Q: What does r2SCAN meta-GGA give for Al2O3 (R-3c, rhombohedral) (corundum-type structure, in compression along [0001], other stresses relaxed) (remark: not checked against measurements; approximate; only a few wavevectors were tested)?
A: The Cauchy stress at the first lattice instability (elastic type) is 113.7 GPa and the compressive ε_eng at instability onset is 22.9 %.

Task: estimate the harmonic transition-state theory on rev-vdW-DF2 result for the dissociation step *Mo(CH2CHCH2)(CO)2 → *Mo(CH2CHCH2)(CO) + *CO on the (321) facet of Mo (remark: this method missed its lab check on barriers; the saddle has no imaginary mode on a rigid slab).
Answer: log₁₀ of the forward rate constant kf (s⁻¹) at 200 °C 7.4, log₁₀ of the forward rate constant kf (s⁻¹) at 300 °C 8.3, log₁₀ of the forward rate constant kf (s⁻¹) at 400 °C 8.9 and log10 of the reverse rate constant in s⁻¹ at 300 °C, per site at unit coverages 7.3

Task: estimate the rev-vdW-DF2 result for the reaction CH3C(CH2)CH3* → CH3C(CH)CH3* + H* on Al-terminated γ-TiAl(110).
Answer: breaking C-H bond distance at the TS 1.56 Å, ν‡ (magnitude of the imaginary frequency, fixed slab) 1008 cm-1, net charge on the adsorbate at the saddle point (Bader partitioning) -1.79 e and ZPE difference between transition state and initial state -0.24 eV

Q: What does ωB97M-V//r²SCAN+rVV10 give for the reaction Ru(chd)(CO)3 → Ru(chd)(CO)2* + CO (Ru(chd)(CO)3 = tricarbonyl(1,3-cyclohexadiene)ruthenium) on 2×1-reconstructed Si(100) with both atoms of each dimer terminated by one H apiece (1.18 nm² cell) (remark: r2SCAN+rVV10 missed its lab check on barriers)?
A: The activation barrier relative to the adsorbed state is 1.50 eV and the TS energy relative to separated reactants is 0.93 eV.

Q: What does harmonic transition-state theory on optB88-vdW//rev-vdW-DF2 give for the reaction cyclo[C(CH2CH3)(Si)CHCHCHCH]* → (EtCp)* + Si* on Si-terminated IrSi(011) (axes b < a < c) (remark: the same calculation in rev-vdW-DF2 missed its lab check on barriers)?
A: The log₁₀ of the forward rate constant kf (s⁻¹) at 200 °C is 6.9, the log₁₀ of the forward rate constant kf (s⁻¹) at 300 °C is 8.0, the log₁₀ of the forward rate constant kf (s⁻¹) at 400 °C is 8.8 and the log10 of the reverse rate constant in s⁻¹ at 300 °C, per site at unit coverages is 6.7.

Task: estimate the optB88-vdW//r²SCAN+rVV10 result for the reaction HfCp(NMe2)3 → Hf(C5H5)(NMe2)2* + NMe2* (HfCp(NMe2)3 = (cyclopentadienyl)tris(dimethylamido)hafnium) at a full inhibitor layer of HCOOH (bound by HCOOH → CHO2* + ½ H2; 7.6 per nm²), less one molecule per cell, on clean (0001) facet of Ru (1.57 nm² cell) (remark: not checked against measurements; the inhibitors move aside, over an unknown barrier).
Answer: energy change of reaction from isolated reactants to adsorbed products -0.86 eV

Task: estimate the HISS result for F_i in m-ZrO2 (net spin 2 μB at charge +1 and 1 μB at charge 0, in a metastable form at charge +1) (remark: the same atoms are lower as another defect; the host also self-traps holes; such values missed their lab check).
Answer: vertical optical ionization energy, hole to the valence band, initial charge state +1 2.17 eV

Task: estimate the PBE0-D3(BJ) result for the gas-phase reaction BH2(NH2) → BH + NH3.
Answer: absolute wavenumber of the transition state's imaginary normal mode 1445 cm-1, transition-state B-H bond length (bond being broken) 1.497 Å, transition-state B-N bond length (bond being broken) 1.525 Å and dTS(N-H), forming bond 1.163 Å

Task: estimate the scalar-relativistic r²SCAN result for a neutral K atom interacting with a neutral Mo atom in vacuum (lowest electronic state found, spin-unrestricted).
Answer: N↑ − N↓ at 1.2 Å separation 3, N↑ − N↓ at 1.3 Å separation 3, N↑ − N↓ at 1.4 Å separation 3, N↑ − N↓ at 1.5 Å separation 3, N↑ − N↓ at 1.6 Å separation 3 and N↑ − N↓ at 1.8 Å separation 5

Task: estimate the harmonic transition-state theory on RPBE//rev-vdW-DF2 result for the surface reaction H2O_ads + Br_ads → HBr_ads + OH_ads on Si-terminated tetragonal MoSi2(112).
Answer: log10 of the reverse rate constant in s⁻¹ at 300 °C, per site at unit coverages 11.5

Task: estimate the HSE06 ΔSCF on r²SCAN geometries result for the F_O–F_O center in ordered Hf0.5Zr0.5O2 (Pc, monoclinic) (polar orthorhombic phase, Hf and Zr in alternate (001) planes, charge -2, on the O site with 2 Zr at 2.04 to 2.16 Å and 1 Hf at 2.13 Å and the O site with 2 Zr at 2.03 to 2.16 Å and 1 Hf at 2.13 Å, atom: Zr with 6 O at 2.20 to 2.88 Å and 2 F at 2.20 to 2.31 Å, 2.2 Å from the defect) (remark: such values missed their lab check, which had only other elements).
Answer: ΔBE(Zr 3d) vs. defect-free bulk -2.96 eV

Task: estimate the r²SCAN with a full core hole result for an O atom (neighbours Zn at 1.92 Å (which has 4 O), Zn at 2.02 Å (4 O), In at 2.13 Å (6 O), Zn at 2.45 Å (5 O); 2.28 Å from the defect) at an O vacancy (charge 0; the missing O was bonded to 1 In and 3 Zn; nearest metals In at 1.5 Å, Zn at 1.7 Å, Zn at 2.4 Å, Zn at 2.4 Å and In at 3.4 Å) in a-In-Zn-O (cation ratio In:Zn = 1:1) (1 eV broadening, energy scale calibrated to ZnO's measured peak) (remark: such values missed their lab check; a learned potential made the glass).
Answer: onset energy of the oxygen K-edge NEXAFS spectrum at the 0.25 Mb level 531.46 eV, center of mass of the O K-edge XAS spectrum between 528 and 548 eV 538.31 eV, O K-edge XANES peak energy (peak 1 of 3) 533.5 eV, hν at the 2nd of 3 O K-edge absorption maxima 537.4 eV and O K-edge XANES peak position (peak 3 of 3) 545.7 eV

Q: What does LAK on r²SCAN geometries give for an O atom (bonded to 2 Ga and 1 Zn; 3.71 Å from the defect) at interstitial H (charge +1; as a hydroxyl; nearest metals Zn at 2.4 Å, In at 2.4 Å, Zn at 2.6 Å, Ga at 2.7 Å and Zn at 2.9 Å) in amorphous InGaZnO_x (In/Ga/Zn molar ratio 2/2/1) (remark: such values missed their lab check; a learned potential made the glass)?
A: The nuclear quadrupole coupling constant C_Q of ¹⁷O is 5.35 MHz.

Task: estimate the LAK result for MgIn3 (Pm-3m) (remark: not checked against measurements).
Answer: ρλ at constant λ 9.45 ×10⁻¹⁶ Ω m²

Q: What does ωB97M-V//ωB97X-D3(BJ) give for the fragmentation of gaseous GaBr3(C2H4)⁺ to GaBr2(C2H4)⁺ and a neutral Br atom (remark: not checked against measurements)?
A: The fragmentation energy at 0 K is 0.76 eV.

Task: estimate the rev-vdW-DF2 result for B adatom on Si-terminated tetragonal WSi2(112) (remark: an adsorbed atom has sunk below the surface).
Answer: q_Bader(ads) -1.67 e, ΔΦ upon adsorption (1 adsorbate per 1.24 nm²) 0.03 eV and largest harmonic frequency of the adsorbed species 617 cm-1

Task: estimate the r²SCAN+rVV10 result for a neutral Sn atom on Ga's site in clean GaN(10-10) (1.32 nm² cell) (remark: the reference has a trapped carrier, so it depends on that one's depth).
Answer: bond-averaged d(Sn–host) for Sn in the surface atomic layer 2.10 Å, mean Sn–host bond distance with Sn in the 2nd atomic layer 2.04 Å, ⟨d(Sn–host)⟩ for Sn in atomic layer 3 2.06 Å, mean length of the Sn atom's bonds to the host (in the fourth atomic layer) 2.04 Å and average Sn–host bond length for Sn in the sixth atomic layer 2.04 Å

Q: What does r²SCAN-D4//ωB97X-D3(BJ) give for the gas-phase dissociative electron attachment e⁻ + RuCpCl(CO)2 → RuCl(CO)2 + Cp⁻ (remark: not checked against measurements)?
A: The thermochemical onset at 0 K is 1.54 eV.

Q: What does transition-state theory on rev-vdW-DF2//r²SCAN+rVV10 give for the reaction MoO2Cl2 → MoO2Cl* + Cl* at a full inhibitor layer of trimethoxy(propyl)silane (bound by Si(nPr)(OMe)3 → SiC6H15O3* + ½ H2; 1.8 per nm²) on clean (111) facet of Pt (1.67 nm² cell, gas at 10 Pa) (remark: not checked against measurements; from a constrained structure, not a true saddle; the product can fall back, so it assumes a further step that takes 1 s; the top may be a constrained point on the way into the layer; with estimated vibrations)?
A: The log10 of the net rate per site in s⁻¹ at 250 °C, for this reaction in the absence of competing ones is -5.1, the log10 of the net rate per site in s⁻¹ at 400 °C, for this reaction in the absence of competing ones is -6.8 and the log10 of the net rate per site in s⁻¹ at 550 °C, for this reaction in the absence of competing ones is -7.9.

Q: What does r2SCAN meta-GGA give for the Ge_Si–V_O center in low quartz (SiO2) (charge 0, atom: O with 1 Si at 1.61 Å and 1 Ge at 1.78 Å, 1.8 Å from the defect)?
A: The ground-state partial charge on oxygen from Bader analysis is -1.47 e and the defect-induced change in the Bader charge on oxygen is 0.16 e.

Task: estimate the r²SCAN+rVV10 result for the etch reaction HfF4(s) + 2 HBr(g) → HfF2Br2(g) + 2 HF(g) of bulk HfF4 (C2/c).
Answer: total reaction energy per atom removed 3.09 eV

Q: What does PBEsol (partly with r²SCAN force constants) + T-matrix and Boltzmann transport give for V_Ge in rutile GeO2 (charge -4, no free-carrier scattering, averaged over directions) (remark: the same calculation in r2SCAN missed its lab check on dopants that give free carriers; the defect's scattering is probably a little low; the change in the bonds probably reaches beyond the atoms calculated; a lower structure may have been missed; this charge state may not be the stable one)?
A: The κL at 300 K with 1 × 10¹⁷ defects/cm³ is 44.9 W/(m K), the kL (300 K, defect conc. 1e18 cm⁻³) is 44.6 W/(m K), the lattice thermal conductivity κl (300 K, 1e19 defects/cm³) is 41.8 W/(m K), the kph (300 K, defect conc. 1e20 cm⁻³) is 28.7 W/(m K) and the lattice thermal conductivity κL (300 K, 1e21 defects/cm³) is 11.9 W/(m K).

Task: estimate the r²SCAN+rVV10 result for TiO2 (anatase) ((001) film at +0.5% biaxial strain, space group I41/amd) (remark: not checked against measurements).
Answer: O contribution to the valence band maximum 0.97 and fraction of Ti character at the bottom of the conduction band 0.98

Task: estimate the RPBE on rescaled r²SCAN geometries result for F_i in TaC (Fm-3m, cubic) (F takes a site of C and pushes that atom out, under 1 bar of F2, if no compound forms) (remark: not checked against measurements).
Answer: log10 of the fluorine solubility (atoms per host atom) at 100 °C -44.9, log10 of the fluorine solubility (atoms per host atom) at 400 °C -26.3 and log10 of the fluorine solubility (atoms per host atom) at 800 °C -17.6